Simulation summary

Sr2PdAuAs2 in P-6m2, 197Au Mössbauer effect | r²SCAN | ΔEQ(Au): 4.17 mm/s | zz component of the Au electric-field-gradient tensor in its principal axis system: 39.3 ×10²¹ V/m² | gold electric field gradient (EFG) asymmetry parameter: 0.00
SrZrTaIr2 in I-4m2, 193Ir Mössbauer effect | r²SCAN | ΔEQ(Ir): -3.93 mm/s | zz component of the Ir electric-field-gradient tensor in its principal axis system: -24.7 ×10²¹ V/m² | iridium electric field gradient (EFG) asymmetry parameter: 0.43
Nb4AuC2 in Cmcm, 197Au Mössbauer effect | r²SCAN | ΔEQ(Au): 1.60 mm/s | zz component of the Au electric-field-gradient tensor in its principal axis system: 14.8 ×10²¹ V/m² | gold electric field gradient (EFG) asymmetry parameter: 0.33
Rb6Au2ICl3 in C2/m, 197Au Mössbauer effect | r2SCAN+rVV10 | ΔEQ(Au): 0.30 mm/s | zz component of the Au electric-field-gradient tensor in its principal axis system: 2.83 ×10²¹ V/m² | gold electric field gradient (EFG) asymmetry parameter: 0.25
Ba8SnGe2 in C2/m, 119Sn Mössbauer effect | r²SCAN | ΔEQ(Sn): -0.55 mm/s | zz component of the Sn electric-field-gradient tensor in its principal axis system: 6.62 ×10²¹ V/m² | tin electric field gradient (EFG) asymmetry parameter: 0.03
Mg4IrSn in P-1, 193Ir Mössbauer spectrum | r²SCAN | ΔEQ(Ir): -4.96 mm/s | zz component of the Ir electric-field-gradient tensor in its principal axis system: -29.7 ×10²¹ V/m² | iridium electric field gradient (EFG) asymmetry parameter: 0.72
Y2AuAl6Si4 in R-3m, 197Au Mössbauer spectrum | r²SCAN | ΔEQ(Au): 0.83 mm/s | zz component of the Au electric-field-gradient tensor in its principal axis system: 7.85 ×10²¹ V/m² | gold electric field gradient (EFG) asymmetry parameter: 0.00
W2RhIr2B5 in Imm2, 193Ir Mössbauer spectrum | r²SCAN | ΔEQ(Ir): 2.04 mm/s | zz component of the Ir electric-field-gradient tensor in its principal axis system: 12.8 ×10²¹ V/m² | iridium electric field gradient (EFG) asymmetry parameter: 0.46
Ba8IrPdAu2 in P2/m, 197Au Mössbauer effect | r²SCAN | ΔEQ(Au): 0.88 mm/s | zz component of the Au electric-field-gradient tensor in its principal axis system: 8.01 ×10²¹ V/m² | gold electric field gradient (EFG) asymmetry parameter: 0.48
RhAuBi2 in P-3m1, 197Au Mössbauer effect | r²SCAN | ΔEQ(Au): -2.36 mm/s | zz component of the Au electric-field-gradient tensor in its principal axis system: -22.3 ×10²¹ V/m² | gold electric field gradient (EFG) asymmetry parameter: 0.00
SrLaPdAu in Amm2, 197Au Mössbauer effect | r²SCAN | ΔEQ(Au): 1.16 mm/s | zz component of the Au electric-field-gradient tensor in its principal axis system: 10.9 ×10²¹ V/m² | gold electric field gradient (EFG) asymmetry parameter: 0.00
VRuIr in Cmcm, 193Ir Mössbauer effect | r²SCAN | ΔEQ(Ir): 1.16 mm/s | zz component of the Ir electric-field-gradient tensor in its principal axis system: 7.32 ×10²¹ V/m² | iridium electric field gradient (EFG) asymmetry parameter: 0.42
Rb3Au2I in I4/mmm, 197Au Mössbauer effect | r²SCAN | ΔEQ(Au): 0.02 mm/s | zz component of the Au electric-field-gradient tensor in its principal axis system: 0.22 ×10²¹ V/m² | gold electric field gradient (EFG) asymmetry parameter: 0.00
La3AuAl3Ge2 in P-62m, 197Au Mössbauer spectrum | r²SCAN | ΔEQ(Au): -0.53 mm/s | zz component of the Au electric-field-gradient tensor in its principal axis system: -4.99 ×10²¹ V/m² | gold electric field gradient (EFG) asymmetry parameter: 0.00
AuSbSe in Pc, 197Au Mössbauer effect | r2SCAN+rVV10 | ΔEQ(Au): 2.79 mm/s | zz component of the Au electric-field-gradient tensor in its principal axis system: 25.8 ×10²¹ V/m² | gold electric field gradient (EFG) asymmetry parameter: 0.34
Sc4AuZnGa2 in R-3m, 197Au Mössbauer spectrum | r²SCAN | ΔEQ(Au): 0.41 mm/s | zz component of the Au electric-field-gradient tensor in its principal axis system: 3.90 ×10²¹ V/m² | gold electric field gradient (EFG) asymmetry parameter: 0.00
Y2AuO4 in I4/mmm, 197Au Mössbauer effect | r²SCAN | ΔEQ(Au): 4.43 mm/s | zz component of the Au electric-field-gradient tensor in its principal axis system: 41.8 ×10²¹ V/m² | gold electric field gradient (EFG) asymmetry parameter: 0.00
Y2ZrIr2 in Immm, 193Ir Mössbauer effect | r²SCAN | ΔEQ(Ir): 2.77 mm/s | zz component of the Ir electric-field-gradient tensor in its principal axis system: 17.5 ×10²¹ V/m² | iridium electric field gradient (EFG) asymmetry parameter: 0.39
MnIrS3 in R-3, 193Ir Mössbauer effect | r²SCAN | ΔEQ(Ir): 0.58 mm/s | zz component of the Ir electric-field-gradient tensor in its principal axis system: 3.75 ×10²¹ V/m² | iridium electric field gradient (EFG) asymmetry parameter: 0.00
Ta5Nb5Ir2 in C2/m, 193Ir Mössbauer effect | r²SCAN | ΔEQ(Ir): -1.98 mm/s | zz component of the Ir electric-field-gradient tensor in its principal axis system: -12.7 ×10²¹ V/m² | iridium electric field gradient (EFG) asymmetry parameter: 0.22
Ca2Rh3IrSn4 in P-4m2, 193Ir Mössbauer effect | r²SCAN | ΔEQ(Ir): 1.35 mm/s | zz component of the Ir electric-field-gradient tensor in its principal axis system: 8.78 ×10²¹ V/m² | iridium electric field gradient (EFG) asymmetry parameter: 0.00
Au4GaGe in P4/mmm, 197Au Mössbauer effect | r²SCAN | ΔEQ(Au): -0.19 mm/s | zz component of the Au electric-field-gradient tensor in its principal axis system: -1.67 ×10²¹ V/m² | gold electric field gradient (EFG) asymmetry parameter: 0.69
MgTaCoIr in F-43m, 193Ir Mössbauer effect | r²SCAN | ΔEQ(Ir): -0.14 mm/s | zz component of the Ir electric-field-gradient tensor in its principal axis system: -0.93 ×10²¹ V/m² | iridium electric field gradient (EFG) asymmetry parameter: 0.00
Y3AuGa3Ge2 in P-62m, 197Au Mössbauer effect | r²SCAN | ΔEQ(Au): -0.88 mm/s | zz component of the Au electric-field-gradient tensor in its principal axis system: -8.31 ×10²¹ V/m² | gold electric field gradient (EFG) asymmetry parameter: 0.00